First-principles data

AlN(10-10), clean surface, band of the antisymmetric deformation of CH3 bonded to N (mixed with the umbrella of CH3 bonded to N; the lower in wavenumber of 2 such; 2 modes per cell) at the reacting site after the step SiMe3(NMe2) → SiMe3* + NMe2*, computational cell 0.9 nm² in area by r2SCAN+rVV10 (remark: not checked against measurements; the product may have lower forms) → per-cell infrared absorption intensity for light polarized normal to the surface 1.8 km/mol
amorphous SiO2 slab bearing 4.1 OH per square nanometer of surface, band of the O-H stretch of OH bonded to Si (2 modes per cell) at the reacting site after the step O-H* + O-HfBr3* → (O)2HfBr2* + HBr (earlier: HfBr4 binds at O-H and loses Br as HBr), computational cell 1.5 nm² in area by PBEsol (remark: not checked against measurements; one small patch, and a learned potential made the glass; the product may have lower forms; rough, from few k-points) → IR intensity per cell summed over both in-plane directions 400 km/mol
Si(110) slab with H atoms on the remaining surface sites, band of the wag of SiH2 bonded to Ge and Si (one mode per cell) at the reacting site after the step Si2H6(g) → Si2H5* + H* (at two bonded surface atoms (bare Si and bare Ge)), computational cell 1.3 nm² in area by PBEsol (remark: not checked against measurements; the product may have lower forms; rough, from few k-points) → IR intensity per cell summed over both in-plane directions 280 km/mol
hydroxylated α-Al2O3(0001), with 15.3 bridging OH per nm², band of the Al-O stretch of OH bonded to two Al and Hf (one mode per cell) at the reacting site after the step O-H* + HfI4 → O-HfI3* + HI, 1.4 nm² cell by PBEsol (remark: not checked against measurements; the product may have lower forms; less sure, as it couples to atoms that were held) → per-cell infrared absorption intensity for light polarized normal to the surface 35 km/mol
Ru(0001), with a quarter layer of O in hcp hollows (2×2), band of the antisymmetric deformation of CH3 bonded to N (mixed with the umbrella of CH3 bonded to N; the higher in wavenumber of 2 such; 16 modes per cell) at the reacting site after the step Hf(NMe2)4 → Hf(NMe2)3* + NMe2*, 1.0 nm² cell by rev-vdW-DF2 (remark: not checked against measurements; the product may have lower forms) → per-cell infrared absorption intensity for light polarized normal to the surface 12 km/mol
β-Si3N4(0001) covered with NH2 (6.0 nm⁻²) and NH (6.0 nm⁻²), band of the wag of NH2 bonded to Hf and Si (one mode per cell) at the reacting site after the step N-H* + Hf(NEtMe)4 → N-Hf(NEtMe)3* + HNEtMe, computational cell 1.5 nm² in area by rev-vdW-DF2 (remark: not checked against measurements; the product may have lower forms) → per-cell infrared absorption intensity for light polarized normal to the surface 22 km/mol
hydroxylated m-HfO2(001) surface at a bridging OH coverage of 7.6 nm⁻², band of the Hf-Cl stretch of Cl bonded to Hf (one mode per cell) at the reacting site after the step O-H* + O-HfCl3* → (O)2HfCl2* + HCl (earlier: HfCl4 binds at O-H and loses Cl as HCl; one surface proton had also moved), computational cell 1.1 nm² in area by r2SCAN+rVV10 (remark: not checked against measurements; the product may have lower forms; less sure, as it couples to atoms that were held) → per-cell infrared absorption intensity for light polarized normal to the surface 19 km/mol
pristine Mo(110) slab, band of the bend of CH bonded to two C and Mo (mixed with the C-C stretch of CH bonded to two C and Mo; bend of CH bonded to two C and two Mo; the higher in wavenumber of 2 such; one mode per cell) at the reacting site before the step C5H5* → C5H4* + H* (earlier: Cp is adsorbed alone), computational cell 1.1 nm² in area by PBEsol (remark: not checked against measurements) → per-cell infrared absorption intensity for light polarized normal to the surface 0.0 km/mol
dimerized Ge(100)-(2×1) slab with one Ge–SH and one Ge–H bond per dimer (all Ge–SH on the same side of the row), band of the bend of SH bonded to Ge and Hf (the higher in wavenumber of 2 such; one mode per cell) at the reacting site after the step S-H* + HfCl4 → S-HfCl3* + HCl, computational cell 1.3 nm² in area by PBEsol (remark: not checked against measurements; the product may have lower forms; rough, from few k-points) → IR intensity per cell summed over both in-plane directions 25 km/mol
bare Ir(111), band of the symmetric N-C stretch of CH3 bonded to N (4 modes per cell) at the reacting site after the step Ti(NMe2)4 → Ti(NMe2)3* + NMe2*, 1.0 nm² cell by rev-vdW-DF2 (remark: not checked against measurements; the product may have lower forms) → per-cell infrared absorption intensity for light polarized normal to the surface 45 km/mol
pristine Cu(111) slab, band of the C-C stretch of CH bonded to two C (mixed with the bend of CH bonded to two C; the 3rd highest in wavenumber of 3 such; one mode per cell) at the reacting site after the step aniline → NHPh* + H* (aniline dissociates at a bond to H), computational cell 0.9 nm² in area by PBEsol (remark: not checked against measurements; the product may have lower forms) → per-cell infrared absorption intensity for light polarized normal to the surface 0.3 km/mol
amorphous InGaZnO4 slab bearing 6.9 OH per square nanometer of surface, band of the rock of CH3 bonded to C (mixed with the C-C stretch of CH3 bonded to C; the lower in wavenumber of 2 such; one mode per cell) at the reacting site before the step O-SiH2(NEt2)* + H2O → O-SiH2(OH)* + HNEt2 (earlier: SiH2(NEt2)2 binds at O-H and loses NEt2 as HNEt2), computational cell 1.2 nm² in area by PBEsol (remark: not checked against measurements; one small patch, and a learned potential made the glass; rough, from few k-points) → IR intensity per cell summed over both in-plane directions 0.0 km/mol
La2O3(0001) (hexagonal, hydroxylated, 10.0 OH/nm²), band of the antisymmetric La-O stretch of O bonded to Hf and three La (one mode per cell) at the reacting site after the step O-HfCl3* + H2O → O-HfCl2(OH)* + HCl (earlier: HfCl4 binds at O-H and loses Cl as HCl), computational cell 1.2 nm² in area by r2SCAN+rVV10 (remark: not checked against measurements; one of several forms of this termination; the product may have lower forms; less sure, as it couples to atoms that were held) → per-cell infrared absorption intensity for light polarized normal to the surface 0.0 km/mol
bare Al(111), band of the antisymmetric Al-O stretch of O bonded to three Al (mixed with the Al-O stretch of O bonded to Al and Mo; the higher in wavenumber of 2 such; one mode per cell) at the reacting site after the step MoO2Cl2 → MoOCl2* + O*, 1.1 nm² cell by PBEsol (remark: not checked against measurements; the product may have lower forms) → per-cell infrared absorption intensity for light polarized normal to the surface 0.5 km/mol